1. MnAl2Te4 (I-42m): r2SCAN+rVV10 Bader volume averaged over Mn sites 17.1 Å3, Bader volume averaged over Al sites 8.7 Å3, Bader volume averaged over Te sites 46.0 Å3
2. Ca2MnPd4As3 (P-4m2): r2SCAN Bader volume averaged over Ca sites 13.8 Å3, Bader volume averaged over Mn sites 13.9 Å3, Bader volume averaged over Pd sites 20.8 Å3, Bader volume averaged over As sites 21.2 Å3
3. Ba2BiRhO6 (Fm-3m, cubic): r2SCAN Bader volume averaged over Ba sites 23.1 Å3, Bader volume averaged over Bi sites 15.1 Å3, Bader volume averaged over Rh sites 10.2 Å3, Bader volume averaged over O sites 13.2 Å3
4. LaLuNi2Si4 (Amm2): r2SCAN Bader volume averaged over La sites 19.9 Å3, Bader volume averaged over Lu sites 14.7 Å3, Bader volume averaged over Ni sites 14.8 Å3, Bader volume averaged over Si sites 17.4 Å3
5. Ta12O29(PO4) (C2): r2SCAN Bader volume averaged over Ta sites 9.3 Å3, Bader volume averaged over P sites 2.7 Å3, Bader volume averaged over O sites 15.0 Å3
6. TiRh2Pd (P4/mmm, tetragonal): r2SCAN Bader volume averaged over Ti sites 9.1 Å3, Bader volume averaged over Rh sites 16.0 Å3, Bader volume averaged over Pd sites 15.6 Å3
7. Sr5Ag4Zn (P4/mmm, tetragonal): r2SCAN Bader volume averaged over Sr sites 21.6 Å3, Bader volume averaged over Ag sites 37.7 Å3, Bader volume averaged over Zn sites 36.5 Å3
8. BaAuZn2 (Cmcm, orthorhombic): r2SCAN Bader volume averaged over Ba sites 29.2 Å3, Bader volume averaged over Au sites 26.9 Å3, Bader volume averaged over Zn sites 21.3 Å3
9. Cu2Au3Ge (P4/mmm, tetragonal): r2SCAN Bader volume averaged over Cu sites 10.9 Å3, Bader volume averaged over Au sites 18.7 Å3, Bader volume averaged over Ge sites 16.7 Å3
10. Sc3AlSi2 (Immm, orthorhombic): r2SCAN Bader volume averaged over Sc sites 12.0 Å3, Bader volume averaged over Al sites 15.6 Å3, Bader volume averaged over Si sites 30.5 Å3
11. LaCO (C2/m, monoclinic): r2SCAN Bader volume averaged over La sites 19.5 Å3, Bader volume averaged over C sites 17.1 Å3, Bader volume averaged over O sites 15.2 Å3
12. TlHg6Se4Br5 (I4/m, tetragonal): r2SCAN+rVV10 Bader volume averaged over Tl sites 33.0 Å3, Bader volume averaged over Hg sites 24.1 Å3, Bader volume averaged over Se sites 28.1 Å3, Bader volume averaged over Br sites 34.3 Å3
13. Cd2P2O7·2H2O (P-1, triclinic): r2SCAN Bader volume averaged over Cd sites 14.4 Å3, Bader volume averaged over H sites 1.8 Å3, Bader volume averaged over P sites 2.8 Å3, Bader volume averaged over O sites 15.0 Å3
14. TaNbAu2 (Pmma, orthorhombic): r2SCAN Bader volume averaged over Ta sites 16.9 Å3, Bader volume averaged over Nb sites 15.7 Å3, Bader volume averaged over Au sites 19.0 Å3
15. Y3ScO6 (Cmc21, orthorhombic): r2SCAN Bader volume averaged over Y sites 12.4 Å3, Bader volume averaged over Sc sites 9.5 Å3, Bader volume averaged over O sites 14.7 Å3
16. Rb2KSbSe4 (I-42m, tetragonal): r2SCAN+rVV10 Bader volume averaged over Rb sites 28.3 Å3, Bader volume averaged over K sites 22.7 Å3, Bader volume averaged over Sb sites 22.4 Å3, Bader volume averaged over Se sites 41.6 Å3